DFT results

Compound  Symmetry  Functional  Result
Mg4Pt2Cu  R-3m  DFT-r2SCAN  mean Bader charge (Mg) 1.56 e; mean Bader charge (Pt) -2.84 e; mean Bader charge (Cu) -0.58 e
K2UAs2O9  Pmmn  DFT-r2SCAN  mean Bader charge (K) 0.90 e; mean Bader charge (U) 3.08 e; mean Bader charge (As) 2.78 e; mean Bader charge (O) -1.16 e
YRu6P4  P-6m2  DFT-r2SCAN  mean Bader charge (Y) 1.77 e; mean Bader charge (Ru) -0.03 e; mean Bader charge (P) -0.39 e
tetragonal lanthanum cobalt antimonide La₄CoSb₂  I4/mmm, #139  r2SCAN+rVV10  mean Bader charge (La) 1.24 e; mean Bader charge (Co) -1.33 e; mean Bader charge (Sb) -1.81 e
monoclinic Ge₂Ta₂O₈(SO₄)  Cc, #9  DFT-r2SCAN  mean Bader charge (Ge) 2.58 e; mean Bader charge (Ta) 3.11 e; mean Bader charge (S) 4.15 e; mean Bader charge (O) -1.30 e
Cs3TlV2Cl9  C2/m  r2SCAN+U+rVV10  mean Bader charge (Cs) 0.88 e; mean Bader charge (Tl) 0.75 e; mean Bader charge (V) 1.64 e; mean Bader charge (Cl) -0.74 e
CrNiP  Pnma  DFT-r2SCAN  mean Bader charge (Cr) 1.00 e; mean Bader charge (Ni) -0.04 e; mean Bader charge (P) -0.96 e
tetragonal intermetallic YSc₄Ag₅  P4/mmm, #123  DFT-r2SCAN  mean Bader charge (Y) 1.56 e; mean Bader charge (Sc) 1.55 e; mean Bader charge (Ag) -1.55 e
monoclinic intermetallic SrPd₃Ga₉  C2/m, #12  DFT-r2SCAN  mean Bader charge (Sr) 1.33 e; mean Bader charge (Pd) -0.68 e; mean Bader charge (Ga) 0.08 e
Ga2HfF6  P42/mnm  DFT-r2SCAN  mean Bader charge (Ga) 0.91 e; mean Bader charge (Hf) 2.91 e; mean Bader charge (F) -0.79 e
Ba2YRuO6  Fm-3m  DFT-r2SCAN  mean Bader charge (Ba) 1.58 e; mean Bader charge (Y) 2.19 e; mean Bader charge (Ru) 2.15 e; mean Bader charge (O) -1.25 e
rhombohedral intermetallic La₄Ag₂InAl  R3̄m, #166  DFT-r2SCAN  mean Bader charge (La) 1.25 e; mean Bader charge (Ag) -1.06 e; mean Bader charge (In) -1.41 e; mean Bader charge (Al) -1.45 e
Zn2Sc2O5  R3m  DFT-r2SCAN  mean Bader charge (Zn) 1.29 e; mean Bader charge (Sc) 2.09 e; mean Bader charge (O) -1.35 e
ZrV3S6  P6322  DFT-r2SCAN  mean Bader charge (Zr) 2.10 e; mean Bader charge (V) 1.40 e; mean Bader charge (S) -1.05 e
tetragonal intermetallic EuIn  P4/mmm, #123  DFT-r2SCAN  mean Bader charge (Eu) 1.16 e; mean Bader charge (In) -1.16 e
Pd8AgBi2  C2/m  DFT-r2SCAN  mean Bader charge (Pd) -0.17 e; mean Bader charge (Ag) 0.13 e; mean Bader charge (Bi) 0.62 e
monoclinic rubidium actinium protactinium sulfide Rb₂Ac₂PaS₆  C2/m, #12  r2SCAN+rVV10  mean Bader charge (Rb) 0.82 e; mean Bader charge (Ac) 2.06 e; mean Bader charge (Pa) 2.25 e; mean Bader charge (S) -1.34 e
monoclinic intermetallic SrPd₃Bi₂  C2/m, #12  DFT-r2SCAN  mean Bader charge (Sr) 1.41 e; mean Bader charge (Pd) -0.50 e; mean Bader charge (Bi) 0.04 e
orthorhombic intermetallic YCoIn₂  Cmcm, #63  DFT-r2SCAN  mean Bader charge (Y) 1.60 e; mean Bader charge (Co) -0.71 e; mean Bader charge (In) -0.45 e
monoclinic intermetallic La₈PdAu₂  C2/m, #12  DFT-r2SCAN  mean Bader charge (La) 0.78 e; mean Bader charge (Pd) -2.02 e; mean Bader charge (Au) -2.10 e
C20H40CuN6O8  P-1  r2SCAN+rVV10  mean Bader charge (N) -1.20 e; mean Bader charge (H) 0.24 e; mean Bader charge (Cu) 1.09 e; mean Bader charge (C) 0.34 e; mean Bader charge (O) -1.28 e
orthorhombic Y₂TeS₂  Immm, #71  r2SCAN+rVV10  mean Bader charge (Y) 1.99 e; mean Bader charge (Te) -1.26 e; mean Bader charge (S) -1.36 e
cubic cesium lanthanum copper chloride Cs₂LaCuCl₆  Fm3̄m, #225  r2SCAN+rVV10  mean Bader charge (Cs) 0.88 e; mean Bader charge (La) 2.05 e; mean Bader charge (Cu) 0.73 e; mean Bader charge (Cl) -0.76 e
monoclinic intermetallic LaY₂Ni₄Ga₂  C2/m, #12  DFT-r2SCAN  mean Bader charge (La) 1.34 e; mean Bader charge (Y) 1.55 e; mean Bader charge (Ni) -0.87 e; mean Bader charge (Ga) -0.47 e
triclinic C₈H₁₁N₇O₅  P1̄, #2  r2SCAN+rVV10  mean Bader charge (C) 0.74 e; mean Bader charge (H) 0.15 e; mean Bader charge (O) -0.62 e; mean Bader charge (N) -0.64 e
triclinic Ba₃Pb₂TeO₉  P1̄, #2  DFT-r2SCAN  mean Bader charge (Ba) 1.61 e; mean Bader charge (Pb) 1.76 e; mean Bader charge (Te) 3.34 e; mean Bader charge (O) -1.30 e
half-Heusler ZrCoSb  -  DFT-r2SCAN  mean Bader charge (Zr) 1.52 e; mean Bader charge (Co) -0.91 e; mean Bader charge (Sb) -0.61 e
trigonal yttrium gallium iodide YGaI  P3̄m1, #164  r2SCAN+rVV10  mean Bader charge (Y) 1.71 e; mean Bader charge (Ga) -0.99 e; mean Bader charge (I) -0.72 e
monoclinic barium niobium fluoride BaNbF₆  C2/m, #12  DFT-r2SCAN  mean Bader charge (Ba) 1.79 e; mean Bader charge (Nb) 2.71 e; mean Bader charge (F) -0.75 e
orthorhombic intermetallic V₈Ga  Fmmm, #69  DFT-r2SCAN  mean Bader charge (V) 0.13 e; mean Bader charge (Ga) -1.01 e
trigonal rubidium magnesium cadmium fluoride Rb₃Mg₂CdF₉  P3̄m1, #164  DFT-r2SCAN  mean Bader charge (Rb) 0.90 e; mean Bader charge (Mg) 1.80 e; mean Bader charge (Cd) 1.49 e; mean Bader charge (F) -0.86 e
Na3NpZr2S6  C2/m  DFT-r2SCAN  mean Bader charge (Na) 0.86 e; mean Bader charge (Np) 1.78 e; mean Bader charge (Zr) 1.98 e; mean Bader charge (S) -1.39 e